DFT results

crystal, symmetry, system, method, remark, enthalpy relative to the R-3c phase [meV/atom]
CSe2, Pa-3, at 1 GPa, PBEsol+D3(BJ), doubtful: it includes the strain energy of another functional's geometry, 3.640